{"formula": "P-doped silica glass (PSG, atomic P/Si = 1/8, Si32P4O74 supercell)", "case": "reaction P-O + HBr → P-Br + H-O of one molecule with one P-O bond, P–O scission at a site chosen as representative, 1.54 Å bond, target P bound to 4 O, leaving-group O shared by 1 P and 1 Si with a bridging angle of 157°", "xc": "r²SCAN+rVV10", "remark": "barely checked against measurements; the glass is a bond-switching model; probably about 0.2 eV too low, to judge by coupled cluster on molecules", "TS energy (relative to the isolated molecule and bare glass) [eV]": 2.06, "ETS − E(lowest state of the molecule beside the bond) [eV]": 2.49}
{"formula": "hydrogenated amorphous silicon carbide (SiC:H) with 42% H (modelled as Si40C44H60)", "case": "reaction Si-CH3 + H2S → Si-SH + CH4 of one molecule with one Si-CH3 bond, mean over 3 typical bonds", "xc": "r²SCAN on r²SCAN+rVV10 geometries", "remark": "barely checked against measurements; the glass is a bond-switching model; probably about 0.2 eV too low, to judge by coupled cluster on molecules", "TS energy (relative to the isolated molecule and bare glass) [eV]": 2.78, "ETS − E(lowest state of the molecule beside the bond) [eV]": 1.99}
{"formula": "β-Si3N4(0001) with surface group densities of 6.0 nm⁻² for NH2 and 6.0 nm⁻² for NH", "case": "etch step (*N)2(*NH)SiCl + HCl(g) + H2O(g) → (*N)(*NH)SiCl2 + *NH + H2O(g) (HCl breaking the Si-N back bond (to *N), with H2O as the proton's relay), 1.50 nm² surface cell", "xc": "rev-vdW-DF2//r²SCAN+rVV10", "remark": "r2SCAN+rVV10 missed its lab check on barriers; a higher saddle may lie on the way", "transition-state energy relative to the separated reactants [eV]": 1.35, "activation energy Ea of the reverse reaction from an intermediate [eV]": 0.21}
{"formula": "glassy SnO2", "case": "reaction Sn-O + NH3 → Sn-NH2 + H-O of one molecule with one Sn-O bond, representative scissile bond of 2.07 Å, attacked Sn center 5-fold coordinated by O, departing O 3-fold by Sn, angled 113° and 128° from that bond", "xc": "PBE0-D3(BJ) on r²SCAN+rVV10 geometries", "remark": "barely checked against measurements; a learned potential made the glass; other bonds change too; probably about 0.2 eV too low, to judge by coupled cluster on molecules; the search is unsure in glasses with a metal; the attacked bond doesn't fully break; includes a lasting rearrangement of the glass", "TS energy (relative to the isolated molecule and bare glass) [eV]": 2.51}
{"formula": "amorphous Si30B8O72 (borosilicate glass, 4 B : 15 Si)", "case": "reaction Si-O + H2 → Si-H + H-O of one molecule with one Si-O bond, at one 1.63 Å bond picked for a low transition state and for a low product, with the attacked Si bonded to 4 O, and the leaving O to 1 B and 1 Si at an angle of 137° to the bond", "xc": "PBE0-D3(BJ) on r²SCAN+rVV10 geometries", "remark": "barely checked against measurements; the glass is a bond-switching model; probably about 0.2 eV too low, to judge by coupled cluster on molecules", "TS energy (relative to the isolated molecule and bare glass) [eV]": 2.08, "ETS − E(lowest state of the molecule beside the bond) [eV]": 2.02}
{"formula": "glassy ZnSnO3", "case": "reaction Sn-O + H2O → Sn-OH + H-O of one molecule with one Sn-O bond, for one 2.15 Å Sn–O bond chosen for a low-energy transition state, attacked Sn bonded to 6 O, leaving O bonded to 2 Sn and 1 Zn at 102° and 103° to that bond", "xc": "PBE0-D3(BJ) on r²SCAN+rVV10 geometries", "remark": "barely checked against measurements; a learned potential made the glass; other bonds change too; probably about 0.2 eV too low, to judge by coupled cluster on molecules; the search is unsure in glasses with a metal; the attacked bond doesn't fully break", "TS energy (relative to the isolated molecule and bare glass) [eV]": 0.31, "ETS − E(lowest state of the molecule beside the bond) [eV]": 0.77}
{"formula": "SiOCN glass (H atomic fraction 11%, model stoichiometry Si40O40N18C10H14)", "case": "reaction Si-N + H2S → Si-SH + H-N of one molecule with one Si-N bond, minimum encountered when sampling such bonds", "xc": "r²SCAN on r²SCAN+rVV10 geometries", "remark": "barely checked against measurements; the glass is a bond-switching model; probably about 0.2 eV too low, to judge by coupled cluster on molecules; the attacked bond doesn't fully break", "TS energy (relative to the isolated molecule and bare glass) [eV]": 0.47}
{"formula": "non-crystalline silicon oxycarbide containing 9 atom % C but no H (simulation cell Si42C10O64)", "case": "reaction Si-C + H2S → Si-SH + H-C of one molecule with one Si-C bond, at one bond of length 2.05 Å chosen for a low saddle-point energy, nearest neighbours 2 O and 2 C for the attacked Si and 4 Si for the leaving C (at 100°, 101° and 113° relative to the bond)", "xc": "r²SCAN+rVV10", "remark": "barely checked against measurements; the glass is a bond-switching model; probably about 0.2 eV too low, to judge by coupled cluster on molecules", "TS energy (relative to the isolated molecule and bare glass) [eV]": 1.52, "ETS − E(lowest state of the molecule beside the bond) [eV]": 1.98}
{"formula": "borophosphosilicate glass with three B and two P to 14 Si (modelled as Si28B6P4O75)", "case": "reaction Si-O + CH3OH → Si-OCH3 + H-O of one molecule with one Si-O bond, at one 1.64 Å bond picked for a low product, with the attacked Si bonded to 4 O, and the leaving O to 1 P and 1 Si at an angle of 137° to the bond", "xc": "r²SCAN+rVV10", "remark": "barely checked against measurements; the glass is a bond-switching model; probably about 0.2 eV too low, to judge by coupled cluster on molecules", "TS energy (relative to the isolated molecule and bare glass) [eV]": 0.65, "ETS − E(lowest state of the molecule beside the bond) [eV]": 1.29}
{"formula": "F-terminated bixbyite In2O3(111) (3.4 F nm⁻²)", "case": "ligand transfer F* + AlCl(CH3)2 → CH3* + AlFCl(CH3), which hands CH3 to a top In atom (originally bonded to 3 O and 3 F; already with 2 CH3 in place of as many F; already 2.7 Å from its original site), 1.78 nm² surface cell", "xc": "r²SCAN+rVV10", "remark": "this method missed its lab check on barriers; the barrier may be largely the molecule's release from another site", "transition-state energy relative to the separated reactants [eV]": -0.93}
{"formula": "glassy Zn2SiO4", "case": "reaction Si-O + NH3 → Si-NH2 + H-O of one molecule with one Si-O bond, for one 1.6 Å Si–O bond chosen for a low-energy transition state, attacked Si bonded to 4 O, leaving O bonded to 1 Si and 1 Zn with a bond angle of 109°", "xc": "r²SCAN+rVV10", "remark": "barely checked against measurements; a learned potential made the glass; other bonds change too; probably about 0.2 eV too low, to judge by coupled cluster on molecules; the search is unsure in glasses with a metal; leaves out any barrier to the bond's final parting; includes a lasting rearrangement of the glass", "TS energy (relative to the isolated molecule and bare glass) [eV]": 0.23}
{"formula": "glassy ZrSiO4", "case": "reaction Si-O + H2 → Si-H + H-O of one molecule with one Si-O bond, minimum encountered when sampling such bonds", "xc": "r²SCAN on r²SCAN+rVV10 geometries", "remark": "barely checked against measurements; a learned potential made the glass; probably about 0.2 eV too low, to judge by coupled cluster on molecules; the search is unsure in glasses with a metal; the attacked bond doesn't fully break", "TS energy (relative to the isolated molecule and bare glass) [eV]": 1.46}